r2SCAN run on 3C-SiC (F-43m), F on C's site, charge +2, 1 unpaired electron (remark: rough, as an atom is too loosely held to be harmonic) finished: smallest eigenvalue of the on-site force-constant matrix of F = 1.7 eV/Å², on-site force constant of F along the intermediate principal axis = 1.7 eV/Å², F self-force constant along the stiffest principal axis = 6.3 eV/Å²